Calculated properties

amorphous HfO2 with 6.7 F atoms/nm², surface Hf atom (bonded to 3 O and 3 F, and to Br of the adsorbate; 2.7 Å below the adsorbate-free surface's top heavy atom) beside intact adsorbed HBr, at a coverage of 0.84/nm²
functional: r²SCAN ΔSCF on r²SCAN+rVV10 geometries
remark: its lab check passed, but had no case like this; one small patch, and a learned potential made the glass; the surface is metastable, as it has a lower form; its calibration, in a metal, may not carry over; at best metastable, as a reacted form is lower; a bond of the surface opens; less sure for a transition metal in a compound
core-level Hf 4f7/2 binding energy (from the vacuum level of the adsorbate-free surface, calibrated to one measured line): 22.58 eV